Calculated properties

1. Y₂NiMg intermetallic (No. 123): LDA softest optical mode frequency at q = 0 (negative if unstable) 89.50 cm-1
2. Y₄HfZrN₆ (yttrium hafnium zirconium nitride) (No. 12): r2SCAN average DOS within approximately ±0.4 eV of the Fermi level 0.186 states/eV per atom
3. RbCeS₂ (rubidium cerium sulfide) (No. 166), +1.2% [1-100] uniaxial strain: PBEsol softest optical mode frequency at q = 0 (negative if unstable) 70.44 cm-1
4. BaLaCa₂Pt intermetallic (No. 123), in the BaSrCa₂Pt lattice: PBEsol+SOC average DOS within approximately ±0.2 eV of the Fermi level 0.857 states/eV per atom
5. LaYRu₂Co₂B₄ (No. 21): PBEsol (remark: without LO-TO splitting) ω_max(Γ) 722 cm-1
6. FrPtH (francium platinum hydride) (No. 63): HSE06 softest optical mode frequency at q = 0 (negative if unstable) 22.62 cm-1
7. Sb4Se4TeS (P2/m), -1% biaxial strain in the (001) plane: r2SCAN+D3(BJ) a 6.901 Å, lattice parameter b 4.002 Å, length of lattice vector c 10.10 Å, density 5.870 g/cm3, avg. NN distance r_NN 2.801 Å, minimum distance from Te to its nearest neighbors 3.033 Å
8. YCuOTe (No. 129), under an applied pressure of 5 GPa: mBEEF cell volume per atom 17.6 A^3/atom
9. Cd₃Hg₃S₂Se₄ (No. 156): r2SCAN softest optical mode frequency at q = 0 (negative if unstable) 17.22 cm-1, isotropic average of the lattice thermal conductivity tensor at 300 K 0.784 W/m·K, lattice thermal conductivity perpendicular to the c axis at 300 K 0.961 W/m·K, mean κ_lat of the monoisotopic crystal at T = 300 K 0.791 W/m·K
10. ZrFe₄Pd intermetallic (No. 216): r2SCAN density 8.381 g/cm3, avg. NN distance r_NN 2.592 Å, a 6.936 Å, average Zr-site bond length (16 nearest neighbors) 2.908 Å
11. Au₃ZnAl₂ intermetallic (No. 123), in the Ni₃ZnAl₂ lattice: PBEsol product of resistivity and electron mean free path along the c direction 9.751 10⁻¹⁶ Ω m²
12. Cs2Zn2AsSb (P-6m2): mBJ m_h* (harmonic average over directions) 0.208 m_e
13. TiSi₃C₄ (No. 156): GFN1-xTB (tight binding) (remark: without LO-TO splitting) ω_max(Γ) 790 cm-1
14. NiAs-type PtSn: HISS (remark: without LO-TO splitting) ω_max(Γ) 198 cm-1
15. Al5As2Sb3 (R3m): PET-OMat-S (machine-learned potential) softest optical mode frequency at q = 0 (negative if unstable) 39.14 cm-1
16. SrCoF₆ (strontium cobalt fluoride) (No. 166), +2.25% uniaxial deformation along [1-100], cell otherwise fixed: HSE06 (remark: doubtful: a missing or small moment may come from starting with too little spin, or none) computed bandgap energy 3.09 eV
17. tetragonal PbTiO₃, -1.2% [100] uniaxial strain: DSH computed minimum direct band gap 4.214 eV
18. Cd₂Hg₂SeSTe₂ (No. 6): PET-OMat-S (machine-learned potential) formation energy -0.33 eV atom⁻¹
19. V₂GaC (vanadium gallium carbide) (No. 160): PBEsol cell volume per atom 11.6 A^3/atom
20. MgGaAlSeS₂Te (No. 1), -0.8% biaxial strain parallel to (001): HSE06 cell volume per atom 25.5 A^3/atom
21. RbBaBO₃ (No. 12): r2SCAN+D3(BJ) m_e* 0.60 m_e
22. Fr₂CaTe₂ (francium calcium telluride) (No. 72): HSE06 computed minimum direct band gap 2.900 eV
23. Ag2ZnSnS4 (I-42m): vdW-DF-C09 formation energy -0.46 eV atom⁻¹
24. Ca₂Pd₃Ga intermetallic (No. 166): MACE-MPA-0 (machine-learned potential) bulk elastic modulus 79 GPa